{"formula": "Y4ZnSe3", "sg": "I4/mmm", "xc": "r2SCAN", "net magnetization [μ_B/atom]": 0.00}
{"formula": "monoclinic La3NiGa", "sg": "C2/m", "xc": "r2SCAN", "net magnetization [μ_B/atom]": 0.00}
{"formula": "trigonal La4Ge2I3", "sg": "P-3m1", "xc": "r²SCAN+rVV10", "net magnetization [μ_B/atom]": 0.00}
{"formula": "cubic Sm3CdN", "sg": "Pm-3m", "xc": "HSE06", "remark": "4f moments left out", "net magnetization [μ_B/atom]": 0.00}
{"formula": "monoclinic MgB2O4 (magnesium metaborate)", "sg": "C2/c", "xc": "LDA", "net magnetization [μ_B/atom]": 0.00}
{"formula": "monoclinic Cu2HgGeSe3S", "sg": "Cm", "xc": "HSE06", "net magnetization [μ_B/atom]": 0.00}
{"formula": "orthorhombic NbCoRu2", "sg": "Amm2", "xc": "r2SCAN", "net magnetization [μ_B/atom]": 0.00}
{"formula": "rhombohedral CoSc7Cl12", "sg": "R-3", "xc": "r²SCAN+rVV10", "net magnetization [μ_B/atom]": 0.00}
{"formula": "Cu2HgO4", "sg": "P-1", "xc": "r2SCAN", "net magnetization [μ_B/atom]": 0.00}
{"formula": "orthorhombic As2S3 (arsenic(III) sulfide)", "sg": "Pnma", "xc": "HSE06+D3", "net magnetization [μ_B/atom]": 0.00}
{"formula": "rhombohedral Y5Hf3N8", "sg": "R-3m", "xc": "r2SCAN", "net magnetization [μ_B/atom]": 0.00}
{"formula": "monoclinic YSb3Te6", "sg": "P2_1/m", "xc": "r²SCAN+rVV10", "net magnetization [μ_B/atom]": 0.00}